Q: What does r2SCAN with semicore states give for a Ga atom (bonded to 4 O at 1.81 to 1.91 Å) in amorphous InGaZnO4 (defect-free, quenched sample 3) (remark: such values missed their lab check; a learned potential made the glass)?
A: The gallium-71 quadrupolar coupling C_Q is 22.7 MHz.